Simulation summary

Crystal	Symmetry	Theory	Remark	E_form [eV atom⁻¹]
Ta-Co-Rh compound TaCoRh2	P4/mmm	DFT-LDA	doubtful: it includes the strain energy of another functional's geometry	-0.5